amorphous indium gallium oxide with an atomic In:Ga ratio of 1:1, O atom (neighbours Ga at 1.93 Å (which has 5 O), In at 2.05 Å (5 O), In at 2.17 Å (6 O)), defect-free, melt-quenched sample 7, broadened by 1 eV, energy scale aligned to the experimental peak of ZnO | r²SCAN with a full core hole (remark: not checked against measurements; a learned potential made the glass) | peak cross-section of the O K-edge absorption (1st of 3 peaks): 0.84 Mb | peak cross-section of the O K-edge absorption (2nd of 3 peaks): 0.88 Mb | peak cross-section of the O K-edge absorption (3rd of 3 peaks): 0.32 Mb
c-In<sub>2</sub>O<sub>3</sub>, Ga on the In site next to W on the In site (Ga<sub>In</sub>–W<sub>In</sub>), q = +3, 6-fold coordinated In site, host In–O bond lengths 2.13–2.23 Å | r2SCAN | Bader charge of In (one atom 4.4 Å from the defect's centre): 1.94 e | Bader charge of In (one atom 4.5 Å from the defect's centre): 1.94 e | Bader charge of In (one atom 4.9 Å from the defect's centre): 1.94 e
SiO<sub>2</sub>(101) (α-cristobalite, 4.9 single silanols/nm²), reaction O-W(NtBu)2(NMe2)* + H → O-W(NtBu)2* + HNMe2 (ligand's removal by a hydrogen atom; following O-H* + W(NtBu)2(NMe2)2 → O-W(NtBu)2(NMe2)* + HNMe2; the grafted W is bonded to one O of the surface), 1.63 nm² supercell | r²SCAN+rVV10 | H-N distance at the transition state (a bond that the reaction forms): 1.39 Å | W-N distance at the transition state (a bond that the reaction breaks): 2.17 Å | lower bound on the transition state's imaginary frequency: 1364 cm-1
SiH<sub>2</sub>Cl<sub>2</sub>* decomposition to SiH<sub>2</sub>Cl* + Cl* over Co/Si-terminated CoSi(100) with 13.7 atoms/nm² of predeposited silicon, surface cell area 1.17 nm² | RPBE//rev-vdW-DF2 | reverse activation barrier from the separately adsorbed products: 2.04 eV | energy of the transition state relative to the gas-phase reactant: 0.97 eV
AlSb (F-43m), Re on Al's site | r²SCAN+rVV10 with HSE06 band edges (remark: a charge may not be stable) | highest stable charge: 2 e
transition state 1 of aqueous acid hydrolysis by H<sub>3</sub>O⁺ cleaving the Si-O bond of Si(GeH<sub>3</sub>)<sub>3</sub>-OH, modelling SiGe, 3 further explicit waters, etchant at 1 mol/L, associative path; at this point: Si-O forms and H transfer | ωB97M-V/SMD//B3LYP-D4 | Si-O Wiberg bond order (bond to the leaving group): 0.51 | intrinsic atomic orbital charge on the central Si: 0.52 e | intrinsic atomic orbital charge on the leaving O: -0.72 e | Si-O Wiberg bond order (forming bond): 0.15
NbAs (I4<sub>1</sub>md, No. 109), unsupported 0.68-nm-thick nanosheet with (112) faces, made, asymmetric slab of 6 atomic layers, ordered Cl adlayer (3.2 atoms/nm²) on the Nb-terminated top surface | r2SCAN (remark: magnetic here, unlike the bulk, perhaps spuriously; functionals differ widely on its moments) | density of states at the Fermi level (per atom of the conductor): 0.223 states/(eV atom)
the reaction SiH4* → SiH3* + H* on Ni/Si-terminated NiSi(111) precovered with 1.7 CH2CHCH2 per nm², 1.16 nm² cell | r²SCAN+rVV10//rev-vdW-DF2 (remark: the same calculation in rev-vdW-DF2 missed its lab check on clean surfaces' barriers) | reverse activation barrier from the separately adsorbed products: 1.37 eV | energy of the transition state relative to the gas-phase reactant: -0.31 eV
monoclinic ZrO<sub>2</sub> (P2<sub>1</sub>/c, No. 14), Mo on the Zr site (Mo<sub>Zr</sub>), charge -1, spin 3/2, about C1 symmetry, nucleus: Mo with 6 O at 2.03 to 2.25 Å, part of the defect and with the most spin | r²SCAN on HSE06 geometries | net spin on the atom (in its Voronoi cell): 2.384 electrons
polar-oriented GaN with SiO<sub>2</sub> overlayers, Si atom (bonded to 4 O at 1.58 to 1.66 Å; 4.4 Å from the defect's centre; 2.4 Å into the amorphous SiO2 from the interface at the N face (000-1) of GaN) at interstitial H (charge -1; 4.0 Å into the amorphous SiO2 from the interface at the N face (000-1) of GaN) in a stack | PBEsol ΔSCF on HSE06 geometries (remark: atoms' shifts narrowly missed their lab check; one small model of the interface; atoms move off their sites; the frozen core made Si's shifts 12% too large in test molecules; not converged with the cell's size) | initial-state part of the Si 2p shift (relative to the same atom without the defect): -0.40 eV
monoclinic HfO2 (P21/c), Al on Hf's site next to W on Hf's site, in its lowest form at each charge | HSE06 (remark: the supercell may bias an open shell's anisotropy; not checked against measurements) | lowest principal value of the elastic dipole (positive if it expands the crystal) (charge 0): -24.7 eV | middle principal value of the elastic dipole (positive if it expands the crystal) (charge 0): -12.2 eV | highest principal value of the elastic dipole (positive if it expands the crystal) (charge 0): -7.1 eV
amorphous HfSiO4, reaction Si-O + NH3 → Si-NH2 + H-O of one molecule with one Si-O bond, at one 1.6 Å bond picked for a low transition state, with the attacked Si bonded to 4 O, and the leaving O to 2 Si at an angle of 130° to the bond | PBE0-D3(BJ) on r²SCAN+rVV10 geometries (remark: barely checked against measurements; a learned potential made the glass; other bonds change too; probably about 0.2 eV too low, to judge by coupled cluster on molecules; the search is unsure in glasses with a metal; includes the molecule's move from another atom, where it may react more easily; the attacked bond doesn't fully break) | activation barrier (from the molecule's lowest state beside the bond): 1.44 eV